Computed values

With HSE06, we obtain for a neutral O vacancy (V$_\text{O}$) (site 3 of 3) in Y$_{2}$ZrO$_{5}$ (C2/c, No. 15) (vs. pure elements, 32 atoms/cell) an E$_{form}$ of 6.8 eV.
Calculations on a (110) slab of RuNi$_{4}$Al$_{5}$ (P4/mmm, No. 123) (6.2-Å-thick slab) with r²SCAN yield a surface energy per unit area of 1.9 J/m².
With HISS, we obtain for a (010) slab of CuBiO$_{2}$ (C2/m, No. 12) (3.6-Å-thick slab) an IP of 6.0 eV.
Calculations on the (100) surface of cotunnite PbCl2 (Pnma) (7.7 Å film) with PET-MAD-S 1.6 (machine-learned potential) yield a surface energy per unit area of 0.2 J/m².
Calculations on neutral antisite Te on the Cr sublattice (Te$_\text{Cr}$) in PdCr$_{2}$Te$_{4}$ (I4$_{1}$/amd, No. 141) (vs. pure elements, 28 atoms/cell) with r²SCAN yield an E$_{form}$ of 1.8 eV.
With PET-MAD-S 1.6 (machine-learned potential), we obtain for a Cd atom occupying an Al lattice site (Cd$_\text{Al}$) in RuCuAl$_{2}$ (Fm-3m, No. 225) (substituted fraction x = 1/16) an energy of substitution of 1.8 eV.
Calculations on CuZn$_{2}$Al (I4/mmm, No. 139) with PET-OMAD-S (machine-learned potential) yield an elastic tensor component C$_{44}$ of 13.49 GPa, a Poisson's ratio (Voigt–Reuss–Hill average) of 0.419, a longitudinal wave speed c$_{L}$ in a polycrystal of 4.534 km s⁻¹, a transverse sound velocity v$_{t}$ of the polycrystalline aggregate of 1.697 km s⁻¹ and a Debye temperature from elastic constants of 240.8 K.
Calculations on a Se atom occupying a Te lattice site (Se$_\text{Te}$) in Li$_{2}$MnTeO$_{6}$ (R3, No. 146) (substituted fraction x = 1/4) with HSE06 yield a theoretical largest E$_{g}$ near the Fermi energy of 2.512 eV, a theoretical energy separation between the highest filled and lowest empty states of 2.512 eV, a net spin magnetic moment per cell of 12 μB and a maximum local spin moment of 2.743 μB.
With HSE06, we obtain for a neutral Cd vacancy (V$_\text{Cd}$) (site 1 of 3) in CsLiCd$_{3}$O$_{4}$ (Cm, No. 8) (periodic cell with 27 atoms) a net spin magnetic moment per cell of 2 μB and a maximum local spin moment of 0.852 μB.
Calculations on a (110) slab of Zr$_{3}$PtN (Cmcm, No. 63) (6.4-Å-thick slab) with HSE06 yield an electronic density of states near the Fermi level (within about 0.2 eV) of 0.449 states/eV per atom.
With r²SCAN, we obtain for a (001) slab of Zn$_{2}$ZrGe$_{2}$ (Cmcm, No. 63) (5.7-Å-thick slab) (remark: doubtful) an electronic density of states near the Fermi level (within about 0.2 eV) of 0.513 states/eV per atom.
Calculations on a Cl atom occupying a Se lattice site (Cl$_\text{Se}$) (site 2 of 3) in Pb$_{3}$SnSSe$_{3}$ (Pmm2, No. 25) (substituted fraction x = 1/12) with r2SCAN+rVV10 (remark: doubtful: the cells may differ in a second way, such as a distortion that only some of them made, so their differences needn't come from the stated change) yield an energy of substitution of -0.4 eV.
Calculations on NbRhSb (F-43m) with PBEsol yield an electronic density of states near the Fermi level (within about 0.2 eV) of 1.240 states/eV per atom, a mean magnitude of the group velocity on the Fermi surface of 2.194 10⁵ m/s, a DOS spin polarization near E$_{F}$ of 15.42 % and a maximum local spin moment of 0.405 μB.
Calculations on a neutral Zn vacancy (V$_\text{Zn}$) (site 1 of 2) in Cd$_{2}$ZnTe$_{3}$ (Pm, No. 6) (vs. pure elements, 24 atoms/cell) with PBEsol yield an E$_{form}$ of 2.2 eV.
With r2SCAN+D3(BJ), we obtain for Nb$_{3}$VS$_{8}$ (Imm2, No. 44) a theoretical band-gap energy of 0.0 eV.
With HSE03, we obtain for a (010) slab of LaAuS$_{2}$ (C2/m, No. 12) (4.6-Å-thick slab) a theoretical smallest valence-to-conduction band gap at the same k-point of 3.071 eV.
With r2SCAN+SOC, we obtain for substitutional Pd (Pd$_\text{Ge}$) (site 1 of 2) in Ge-III (substituted fraction x = 1/48) (remark: doubtful: it includes the strain energy of another functional's geometry) an energy of substitution of 0.8 eV.
With PBEsol, we obtain for a (11-20) slab of Ga$_{2}$Al$_{2}$P$_{3}$As (P3m1, No. 156) (9.7-Å-thick slab) a theoretical smallest valence-to-conduction band gap at the same k-point of 1.668 eV.
Calculations on Zr$_{2}$ZnN (P6$_{3}$/mmc, No. 194) with HSE06 yield an electronic density of states near the Fermi level (within about 0.4 eV) of 0.346 states/eV per atom.
With LDA, we obtain for a thin (010)-oriented layer of PtAg$_{3}$ (slab thickness ca. 8 Å, Miller indices {110} in the underlying cubic lattice, Cd substitution at the outermost Ag positions) a work function of 4.1 eV.
Calculations on Lu$_{2}$MnSe$_{4}$ spinel with PBEsol+DMFT yield a largest persistent d-electron local moment in the paramagnet of 4.789 μB and a max. d-shell μ$_{inst}$ of 4.811 μB.
Calculations on ZrNi$_{2}$Ge$_{3}$ (I4/mmm, No. 139) with PBEsol yield a lowest ω$_{opt}$(Γ) (< 0 if imaginary) of 63.35 cm^-1.
Calculations on the (001) surface of Ta2W (I4/mmm) (4.9 Å film) with HSE06 (remark: doubtful: it includes the strain energy of another functional's geometry) yield a surface energy per unit area of 2.9 J/m².
Calculations on CuAlSeS (Cc, No. 9) with LDA yield a reciprocal of the direction-averaged inverse hole effective mass of 0.458 m₀.